DFT results

Compound  Space group  Case  Method  Remark  Result  observed
tetragonal Ca₂Ni₄AgBi₃  P-4m2  -  PBEsol  without LO-TO splitting  highest phonon wavenumber at q = 0 (without LO–TO splitting) 223 1/cm  -
rhombohedral LiBiO₃  R3c  on the lattice of LiNbO3  evGW@r2SCAN  -  calculated E_g 2.52 eV  unstrained LiBiO3 (Pccn): optical gap 1.7 eV (diffuse reflectance)
monoclinic Zr₂Au₄Zn₃  C2/m  -  AM05  -  calculated E_g 0.00 eV  -
orthorhombic Nb₆MoCo  Pmmm  -  r2SCAN  -  calculated E_g 0.00 eV  -